Simulation summary

Q: What does r2SCAN give for VNi2Pt (I-4m2)?
A: The bulk modulus is 239 GPa.

Task: estimate the r2SCAN result for ScCo4Pd (F-43m).
Answer: bulk modulus 167 GPa